{"formula": "La/Al co-doped SrTiO₃ perovskite (4 La replacing Sr and 4 Al replacing Ti per 8 f.u.)", "case": "one quasi-random cell, stress-free", "xc": "PBEsol", "remark": "not checked against measurements", "ΔE vs. 0.5 SrTiO₃ (perovskite) + 0.5 LaAlO₃ (perovskite) [meV per formula unit]": 50.0}